Calculated properties

Q: What does r2SCAN give for an O atom (bonded to 3 In and 1 Ga; 2.61 Å from the defect) at interstitial H (charge -1; as a hydroxyl; nearest metals Ga at 2.2 Å, In at 2.6 Å, In at 2.6 Å, Zn at 2.9 Å and In at 3.4 Å) in amorphous InGaZnO4 (cooled at 270 K/ps) (remark: such values missed their lab check; a learned potential made the glass; it may ionize in a larger cell; metals trap two of the electrons, and in HSE06 such forms are almost never as stable as charge +1)?
A: The NQCC C_Q for ¹⁷O is -1.79 MHz and the quadrupolar asymmetry parameter ηQ is 0.73.